Simulation summary

BaMg2Sn [I4/mmm]
functional: r2SCAN meta-GGA
enthalpy of formation: -0.28 eV per atom

AlGeTaO6 [P2/c]
functional: r²SCAN+U
enthalpy of formation: -2.78 eV per atom

SrRh2Se4 [P2/c]
functional: r2SCAN meta-GGA
enthalpy of formation: -0.87 eV per atom

Cu3Si3B2 [P1], no spin
functional: r2SCAN meta-GGA
enthalpy of formation: 0.06 eV per atom

AlMoO3(PO4) [P2_1/c]
functional: r²SCAN+rVV10
enthalpy of formation: -2.53 eV per atom

Ge2SiO6 [C2]
functional: HSE06 hybrid DFT
enthalpy of formation: -2.09 eV per atom

CuGaSn2O6 [C2/m], no spin
functional: r²SCAN+rVV10
enthalpy of formation: -1.74 eV per atom

InZr3N5 [P6_3mc]
functional: r2SCAN meta-GGA
enthalpy of formation: -1.35 eV per atom

MgNiZrO4 [P4/nmm]
functional: r²SCAN+U
enthalpy of formation: -2.71 eV per atom

Mg5CrAs4 [P-3m1]
functional: r²SCAN+rVV10
enthalpy of formation: -0.41 eV per atom

SrScAlTiO6 [Pc]
functional: r2SCAN meta-GGA
enthalpy of formation: -3.43 eV per atom

Li3La2V4O12 [P4_2/mmc]
functional: r2SCAN meta-GGA
enthalpy of formation: -2.87 eV per atom

Li4O3 [R-3m]
functional: r2SCAN meta-GGA
enthalpy of formation: -1.53 eV per atom

AlPO4 [P2221]
functional: r2SCAN meta-GGA
enthalpy of formation: -2.61 eV per atom
measured: AlPO4 (phase not stated): formation enthalpy = -1733.8 kJ/mol, or -2.9949 eV/atom (single crystal, 298 K)

VCu2Zn [P4/mmm]
functional: r2SCAN meta-GGA
enthalpy of formation: -0.03 eV per atom

WNi3P5 [P4/mmm]
functional: r²SCAN+rVV10
enthalpy of formation: -0.15 eV per atom

Ca3AsN [Pm-3m]
functional: r²SCAN+rVV10
enthalpy of formation: -1.32 eV per atom

Li2MgTi3Sb2Te3 [P6_3mc]
functional: r2SCAN meta-GGA
enthalpy of formation: -0.79 eV per atom

Sc3Se5 [P-1]
functional: r²SCAN+rVV10
enthalpy of formation: -1.82 eV per atom

MoCuSi2 [Cm]
functional: r2SCAN meta-GGA
enthalpy of formation: -0.32 eV per atom

SbB2O3F3 [P-1]
functional: rev-vdW-DF2
enthalpy of formation: -2.42 eV per atom

Ti4Fe3Cu [Im-3m], spin-restricted
functional: r2SCAN meta-GGA
enthalpy of formation: -0.14 eV per atom

Cu4MoO5 [P2_1]
functional: r2SCAN meta-GGA
enthalpy of formation: -1.11 eV per atom

CaFe15As32 [C2/m]
functional: r2SCAN meta-GGA
enthalpy of formation: -0.10 eV per atom